First-principles data

Within PBEsol, AgLi2Na2Cl3Br2 [No. 44] (remark: doubtful: the cell and its end members may not have kept one structure) is found to have an energy of mixing from Na4AgCl3Br2 and Li4AgCl3Br2 in the Immm structure of 14.30 meV/atom.